A freestanding sheet of Ga$_{2}$SeTe (two monolayers stacked with a 180° twist, tellurium over hollow sites) was studied in MACE-MPA-0+D3(BJ) (machine-learned potential), where its adhesion energy between the two layers equals 0.347 J/m².
Within r2SCAN+rVV10, a sheet of ZrSSe (two layers, turned 180°, S over Se) is found to have an adhesion energy between the two layers of 0.169 J/m².
Within rev-vdW-DF2, a freestanding sheet of carbon (bilayer, parallel stacking, C over C) is found to have an adhesion energy between the two layers of 0.273 J/m².
Within PET-MAD-S 1.6+D3(BJ) (machine-learned potential), a freestanding sheet of GaInTe$_{2}$ (parallel-stacked bilayer, Te on top of Ga) is found to have an adhesion energy between the two layers of 0.266 J/m².